intermetallic AuAg₂In (I4̄m2) by r²SCAN => lowest zone-center optical phonon frequency (negative if imaginary) 79.21 cm-1, 300 K lattice-scattering resistivity in the basal plane 6.575 μΩ-cm, c-axis resistivity due to electron-phonon scattering at 300 K 5.955 μΩ-cm, e-ph coupling constant 0.377, electronic mean free path at T = 300 K 14.90 nm
Ba4MgAl (P4/mmm) by LAK (remark: doubtful: it includes the strain energy of another functional's geometry) => formation energy per atom -0.05 eV per atom
gallium aluminum arsenide GaAlAs₂ (P3m1), +1.5% biaxial strain in the (0001) plane, other dimensions held by GFN1-xTB (tight binding) => strain energy Es 4.622 meV/atom, average in-plane stress (σxx + σyy)/2 (tensile > 0) 2.062 GPa
C1 Ca2 Ge1 Os2 Si1 (Cm) by GGA-PBEsol => formation energy per atom -0.46 eV per atom